formula, space group, case, functional, remark, result, experiment
TiMoN2, No. 174, under uniaxial strain of -1.5% in the [1-100] direction, PET-OMat-S (machine-learned potential), -, mean atomic volume 10 Å³/atom, -
Zr2NbMo2C5, No. 139, -, PET-MAD-S 1.6 (machine-learned potential), -, K0 253 GPa, -
BiSbTe3, No. 160, under uniaxial strain of +1.5% in the [1-100] direction, PBE+D3(BJ), -, elastic strain energy 1.076 meV/atom; uniaxial stress (tension positive) 0.743 GPa, -
HfSnS3Se, No. 156, "uniaxial strain ∥ [1-100]: +2.4%, transverse dimensions constant", GW (G0W0@LDA), -, calculated E_gap 1.0 eV, -
Mg4Zn3O7, R-3m, +2.4% biaxial strain in the (0001) plane, optB88-vdW, -, harmonic mean of the directional hole effective masses 1.310 m₀, -
W3GeSi5, No. 8, -, r2SCAN, doubtful, N(E) within ~0.2 eV of EF 0.075 states/eV per atom, -
In3Sn, No. 65, -, PET-OMAD-S (machine-learned potential), doubtful: it relaxed to a cell whose proportions differ from the given one's by over 8%; without LO-TO splitting, top zone-centre optical mode 113 cm⁻¹, -
Cd3Mg4S4Se3, R3m, +1.2% biaxial strain in the (11-20) plane, PBEsol, -, strain perpendicular to the (11-20) plane -1.151 %, -
1T-PtS2, -, "biaxially strained by -3.6% in the (0001) plane, cell otherwise fixed", HSE06@PBE, -, calculated E_gap 0.7 eV, unstrained PtS2 (P-3m1): band gap = 0.95 eV (layer-type structure)
PbSi3, No. 115, using the SnSi3 cell parameters, PBEsol, -, mean nearest-neighbour distance 2.421 Å; average distance from the Pb site to its 4 nearest neighbors 2.585 Å, -
wurtzite CdS, No. 186, -, PBE, doubtful, static εr 10, "static permittivity = 9.02 (300 K, for shear acoustic mode)"
Na2LiAg2F5, No. 44, pressurized to 3 GPa, PBE, -, maximum first-shell bond length around fluorine 2.457 Å; volumetric strain -5.179 %, -